Calculated properties

the aqueous oxidation of the Ge-Ge bond of GeH(OH)2-GeH3 (a cluster model of germanium) by ClO⁻, 3 further explicit waters, etchant at 1 mol/L, multistep oxidation by ωB97M-V/SMD//B3LYP-D4 (remark: this method missed its lab check) => electronic energy of the reactant complex relative to the isolated reactants -49.7 kJ mol⁻¹, relative electronic energy of the adduct intermediate (separated reactants set to zero) -42.9 kJ mol⁻¹, electronic energy of the second transition state relative to the separated reactants (Ge-O forms, Ge-Ge breaks and O-Cl breaks) 11.8 kJ/mol, ΔE_elec of the product complex vs. separated reactants -426.5 kJ mol⁻¹
hafnium carbide (HfC) (Fm-3m), vacancy-mediated In diffusion, substituting for C, as a complex with a vacant C site by r²SCAN => local magnetic moment on In in the most stable configuration 0 μ_B, relaxation volume in the lowest-energy state 18.9 Å3, shortest In-Hf distance in the lowest-energy state 2.59 Å, shortest In-C distance in the lowest-energy state 3.28 Å
splitting of surface-bound SiH3Cl into adsorbed SiH2Cl and one hydrogen adatom on the silicon-terminated (10-12) face of NbSi2 precovered with 16.3 fluorine atoms per square nanometer, slab cell with a surface area of 1.53 nm² by harmonic transition-state theory on RPBE//rev-vdW-DF2 (remark: the surface itself rearranges; an adsorbed state may be short-lived; the layer rearranges into a higher form than its reference, and a lower one may exist; the layer has a lower arrangement that the search missed; the layer rearranges into a lower form than its reference; may include a further rebuilding of the surface; only an estimate, as no saddle converged; may be too fast, as any rise to the separated fragments isn't counted) => log10 of the backward rate constant in site⁻¹ s⁻¹ at 300 °C and unit coverages 7.8
monoclinic HfO2 (P21/c), Os on Hf's site, charge +2, spin 1, about C1 symmetry, nucleus: O with 1 Os at 1.88 Å and 2 Hf at 2.22 to 2.26 Å, 1.88 Å from the atom with the most spin by HSE06 => PAW-sphere p spin population of the atom 0.107 electrons